Relaxed structures from a DFT study of rock-salt MgO with 2 Nb for Mg and 6 Li for Mg in 16 formula units; lowest arrangement found, stress-free

They can include metastable forms, forms that only their symmetry keeps from distorting, and reference structures, such as a clean host or a free molecule. Many lattices were held, and may come from another functional. Learned potentials proposed many of the starting structures, and made any amorphous part.

A crystal, started in the rock salt structure (Li3Mg4NbO8), loosely relaxed in PBEsol with the lattice free:
{"group": "P-1", "cell": {"a": 7.293, "b": 7.309, "c": 7.338, "alpha": 108.49, "beta": 110.85, "gamma": 108.88}, "sites": [["Li", "2i", 0.1328, 0.1417, 0.2818], ["Li", "2i", 0.136, 0.886, 0.5245], ["Li", "2i", 0.3817, 0.0959, 0.9884], ["Mg", "2i", 0.1313, 0.6327, 0.7386], ["Mg", "2i", 0.3648, 0.3596, 0.7304], ["Mg", "2i", 0.3799, 0.638, 0.5156], ["Mg", "2i", 0.392, 0.8947, 0.2618], ["Nb", "2i", 0.1241, 0.3472, 0.9897], ["O", "2i", 0.112, 0.8495, 0.9948], ["O", "2i", 0.1141, 0.613, 0.2261], ["O", "2i", 0.1298, 0.1398, 0.7647], ["O", "2i", 0.1353, 0.3889, 0.5072], ["O", "2i", 0.3569, 0.6051, 0.0009], ["O", "2i", 0.3675, 0.3893, 0.2498], ["O", "2i", 0.3778, 0.8729, 0.7495], ["O", "2i", 0.3847, 0.1324, 0.5028]]}

A crystal, started in the rock salt structure (6 Li, 8 Mg, 2 Nb and 16 O atoms), loosely relaxed in PBEsol with the lattice free:
32
Lattice="4.1996 4.2728 4.2115 4.1982 4.2447 -4.182 -4.2002 4.2452 -4.1834" pbc="T T T"
Mg -0.083 6.412 -6.238
O 0.001 8.473 -6.244
Mg 2.071 8.602 -6.219
O 0.068 6.375 -4.199
O 4.142 6.424 -4.198
Mg 4.131 8.445 -4.187
Mg 0.064 8.457 -4.207
O 2.095 8.496 -4.193
Mg -0.022 4.349 -4.146
Li 4.226 4.461 -4.068
Mg 2.119 6.454 -4.12
Li 2.13 10.491 -4.04
Li 0.003 6.28 -2.194
Li 4.196 6.264 -2.215
Li 2.057 8.722 -2.19
O 2.098 2.159 -2.115
O -0.002 4.229 -2.107
Mg 2.133 4.159 -2.138
O 4.364 8.57 -2.06
Mg 0.079 2.149 -2.035
O 2.088 6.289 -2.002
Nb 6.34 8.324 -1.99
Li 2.027 2.063 -0.122
Nb 2.056 6.51 -0.113
O 6.274 8.572 -0.064
O 2.103 4.362 0.101
O 0.148 6.302 0.064
O 4.03 6.393 0.064
O 2.113 8.418 0.059
O 2.099 6.335 2.034
O 2.115 2.215 2.117
O 4.053 4.326 2.062

A crystal, started in the rock salt structure (6 Li, 8 Mg, 2 Nb and 16 O atoms), loosely relaxed in PBEsol with the lattice free:
32
Lattice="4.1992 4.2534 4.1766 4.1985 4.2841 -4.2066 -4.2003 4.2852 -4.2073" pbc="T T T"
Li 0.053 8.475 -8.29
Mg 2 8.583 -6.383
Li -0.039 6.63 -6.206
Mg -0.037 4.363 -4.253
Li 0.036 8.394 -4.35
O 2.241 8.471 -4.284
O -2.057 4.324 -4.183
O 2.022 4.326 -4.229
Mg -2.053 6.358 -4.202
O -0.006 6.404 -4.193
Mg 2.044 6.375 -4.186
Nb 4.148 8.7 -4.128
Mg 2.191 4.318 -2.165
Mg 0.032 6.495 -2.168
O 4.209 8.47 -2.204
O -1.939 2.13 -2.073
O 1.953 2.216 -2.073
O 4.197 4.31 -2.089
Mg 4.174 6.314 -2.05
O 2.099 6.373 -2.14
Mg 6.297 8.481 -2.062
O -0.004 4.214 -2.042
Li 2.093 8.384 -1.96
O -0.004 2.244 -0.113
O -0.017 6.291 -0.078
Li 2.07 6.58 -0.11
Li 6.321 6.571 -0.091
O 1.922 4.191 -0.003
O 4.207 6.485 0.063
Nb 4.241 6.241 1.95
O 4.178 4.34 2.039
O 2.101 2.144 2.068

A crystal, started in the rock salt structure (Li3Mg4NbO8), loosely relaxed in PBEsol with the lattice free:
{"group": "C2", "cell": {"a": 8.489, "b": 11.977, "c": 7.292, "beta": 125.52}, "sites": [["Li", "2a", 0, 0.2663, 0], ["Li", "2a", 0, 0.9848, 0], ["Li", "4c", 0.1027, 0.1283, 0.7153], ["Li", "4c", 0.118, 0.3622, 0.7387], ["Mg", "2a", 0, 0.4915, 0], ["Mg", "2a", 0, 0.7596, 0], ["Mg", "4c", 0.124, 0.8827, 0.7503], ["Mg", "4c", 0.2324, 0.2573, 0.4974], ["Mg", "4c", 0.2412, 0.9951, 0.4985], ["Nb", "4c", 0.148, 0.6229, 0.7771], ["O", "2b", 0, 0.2494, 0.5], ["O", "2b", 0, 0.5159, 0.5], ["O", "2b", 0, 0.7418, 0.5], ["O", "2b", 0, 0.9984, 0.5], ["O", "4c", 0.1047, 0.6248, 0.2478], ["O", "4c", 0.1189, 0.8735, 0.2526], ["O", "4c", 0.1346, 0.3786, 0.2521], ["O", "4c", 0.1474, 0.1252, 0.2622], ["O", "4c", 0.2359, 0.7473, 0.9783], ["O", "4c", 0.2432, 0.5055, 0.9913]]}

A crystal, started in the rock salt structure (Li3Mg4NbO8), relaxed in PBEsol with the lattice free:
{"group": "Fmmm", "cell": {"a": 8.296, "b": 11.974, "c": 12.031}, "sites": [["Li", "8h", 0, 0.1076, 0.5], ["Li", "16j", 0.25, 0.25, 0.1396], ["Mg", "16m", 0, 0.1254, 0.2585], ["Mg", "16n", 0.2442, 0, 0.3712], ["Nb", "8h", 0, 0.1428, 0], ["O", "8i", 0, 0, 0.1169], ["O", "8i", 0, 0, 0.3725], ["O", "16k", 0.25, 0.1218, 0.25], ["O", "16m", 0, 0.2425, 0.1236], ["O", "16o", 0.2313, 0.1181, 0]]}

A crystal, started in the rock salt structure (Li3Mg4NbO8), relaxed in r2SCAN+rVV10 with the lattice free:
{"group": "Fmmm", "cell": {"a": 8.255, "b": 11.929, "c": 11.988}, "sites": [["Li", "8h", 0, 0.1076, 0.5], ["Li", "16j", 0.25, 0.25, 0.14], ["Mg", "16m", 0, 0.1253, 0.2587], ["Mg", "16n", 0.2438, 0, 0.3711], ["Nb", "8h", 0, 0.1435, 0], ["O", "8i", 0, 0, 0.1177], ["O", "8i", 0, 0, 0.3723], ["O", "16k", 0.25, 0.1216, 0.25], ["O", "16m", 0, 0.2431, 0.1241], ["O", "16o", 0.2323, 0.1182, 0]]}

A crystal, started in the rock salt structure (Li3Mg4NbO8), relaxed in LDA with the lattice free:
{"group": "Fmmm", "cell": {"a": 8.198, "b": 11.824, "c": 11.895}, "sites": [["Li", "8h", 0, 0.1074, 0.5], ["Li", "16j", 0.25, 0.25, 0.1398], ["Mg", "16m", 0, 0.1257, 0.2587], ["Mg", "16n", 0.2436, 0, 0.3713], ["Nb", "8h", 0, 0.1432, 0], ["O", "8i", 0, 0, 0.117], ["O", "8i", 0, 0, 0.3727], ["O", "16k", 0.25, 0.122, 0.25], ["O", "16m", 0, 0.2433, 0.1244], ["O", "16o", 0.2331, 0.1184, 0]]}
